Calculated properties

- monoclinic LaZn5Ga7 (space group C2), neutral interstitial O (O(i)), 26-atom supercell, referenced to the pure elements: MACE-MPA-0 (machine-learned potential) formation energy -2.52 eV